Calculated properties

PBE predicts that rhombohedral AsBrLi2Rb2 (R3m) has a V/N of 38.8 Å^3/atom.

GLLB-SC gives YInGa4Al2N8 (Pm) (+2.4% uniaxial strain along [100]) an electron band mass of 0.22 m_0.